Computed values

We ran LDA on monoclinic Mo₃ReS₇Te in Cm (remark: doubtful: it includes the strain energy of another functional's geometry) and found that its heat of formation is -0.9 eV/atom.
We ran SCAN on a 2D slab of BiTeCl (bismuth tellurium chloride) (uniaxially strained by -0.8% along a shortest lattice vector) (remark: doubtful) and found that its ionization energy is 6.1 eV.